DFT results

According to r2SCAN, InPd₂Sb (Pmn2₁) (spin-paired calculation) has a density of 9.57 g/cm³, a cohesive energy of 3.79 eV/atom and a states at Fermi level of 0.267 per eV per atom.
According to r2SCAN, Hf2TiC2 (C2/m) has a density of 10.16 g/cm³, an energy above competing phases of 50 meV/atom, a cohesive energy of 7.43 eV/atom and a states at Fermi level of 0.33 per eV per atom.
At the r2SCAN+rVV10 level, CuZn2AlTe4 (I-4) shows a density of 5.51 g/cm³, an energy above competing phases of 1 meV/atom and a cohesive energy of 3.12 eV/atom.
At the r2SCAN level, Mo₃Ti (Immm) shows a density of 8.93 g/cm³, an energy above competing phases of 7 meV/atom, a cohesive energy of 5.53 eV/atom and a states at Fermi level of 0.63 per eV per atom.
According to r2SCAN, Al₂Zr (Cmmm) has a density of 4.48 g/cm³, an energy above competing phases of 52 meV/atom, a cohesive energy of 4.85 eV/atom and a states at Fermi level of 0.29 per eV per atom. Experiment gives Al2Zr (C14, MgZn2 type Laves phase, P63/mmc) a density of 4.56 g/cm³ (calculated from X-ray cell).
At the r2SCAN level, HfMoTc₂ (Fm3̄m) shows a density of 12.24 g/cm³, an energy above competing phases of -12 meV/atom, a cohesive energy of 6.45 eV/atom and a states at Fermi level of 0.35 per eV per atom.
At the r2SCAN level, HfO₄Sn (P2/c) shows a density of 8.27 g/cm³, an energy above competing phases of 29 meV/atom and a cohesive energy of 6.30 eV/atom.
According to r2SCAN+rVV10, MgHgTe2 (I-42d) has a density of 5.86 g/cm³, an energy above competing phases of 15 meV/atom and a cohesive energy of 2.47 eV/atom.
According to r2SCAN+U, Ga₂Mn₃O₈ (C2/m) has a density of 5.08 g/cm³ and an energy above competing phases of 12 meV/atom.
At the r2SCAN level, B₂NbTi (Amm2) shows a density of 6.13 g/cm³, an energy above competing phases of -1 meV/atom, a cohesive energy of 6.75 eV/atom and a states at Fermi level of 0.40 per eV per atom.
At the r2SCAN level, Mg₂N₃Nb (C2/c) shows a density of 4.14 g/cm³, an energy above competing phases of -165 meV/atom and a cohesive energy of 5.28 eV/atom.
At the r2SCAN+rVV10 level, GeHfTe₃ (Pnma) shows a density of 6.65 g/cm³ and a cohesive energy of 4.23 eV/atom.
At the r2SCAN+U level, Cu₂FeO₄ (Imma) shows a density of 5.72 g/cm³ and an energy above competing phases of 110 meV/atom.
According to r2SCAN, CdMg₂S₄Zn (Pmn2₁) has a density of 3.27 g/cm³, an energy above competing phases of 18 meV/atom and a cohesive energy of 3.49 eV/atom.
According to r2SCAN, RhTiZn (P4/nmm) has a density of 8.34 g/cm³, a cohesive energy of 4.44 eV/atom and a states at Fermi level of 0.515 per eV per atom.
At the r2SCAN level, Au₅K (P6/mmm) shows a density of 13.25 g/cm³, an energy above competing phases of -43 meV/atom, a cohesive energy of 3.24 eV/atom and a states at Fermi level of 0.22 per eV per atom.